Gd2O3 in Ia-3 by hybrid DFT (HSE06) → theoretical band gap 5.15 eV [expt.: band gap = 5.3 eV (bixbyite)]
Y4Al2O9 in P21/c by DFT (r2SCAN) → magnetic moment 0.00 μB/atom
KLa2CuSe4 in Cmcm by hybrid DFT (HSE06) → theoretical least direct gap 1.87 eV
hexagonal K3Sb by hybrid DFT (HSE06) → theoretical band gap 0.98 eV [expt.: band gap = 1.1 eV (hexagonal, n-type photocathode)]
K3Cu3P2 in R-3m by DFT (r2SCAN) → magnetic moment 0.00 μB/atom
CaNi3 in R-3m by DFT (r2SCAN) → energy given off on taking up solid S 4.503 eV per S atom, mass that the first step takes up as S 3.0 %
Ba2Sr(CO3)3 in P63mc by diffusion Monte Carlo on cohesion (with LDA's fixed nodes) → cohesive energy by diffusion Monte Carlo 5.94 eV per atom
cubic InP in F-43m by DFT (r2SCAN) → bulk modulus 68 GPa [expt.: bulk modulus = 71.1 GPa (zincblende, ultrasonic)]
CaRhBi2 (001) surface in P4/nmm by DFT (r2SCAN) → surface energy 0.59 J/m2
ScPt2B (11-22) surface in P6222 by DFT (r2SCAN) → work function 4.48 eV
EuHg3 in P63/mmc by DFT (r2SCAN) → volume 25.9 Å³/atom
HfMnSi in Pnma by DFT (r2SCAN) → density 9.26 g/cm³, energy above competing phases -89 meV/atom, cohesive energy 5.48 eV/atom, states at Fermi level 0.24 per eV per atom
cordierite (Mg2Al4Si5O18), (011)-oriented surface by DFT (r2SCAN) (remark: perhaps lowered by a distortion) → surface energy 1.51 J/m2
GaTeCl in Pnnm by hybrid DFT (HSE06) → theoretical least direct gap 3.16 eV
Cd3ZnTe4 in I-42m, (103) surface by r2SCAN+rVV10 → surface energy 0.52 J/m2
BaSr2O3 in P-3m1 by DFT (r2SCAN) → density 5.40 g/cm³, energy above competing phases 20 meV/atom, cohesive energy 5.24 eV/atom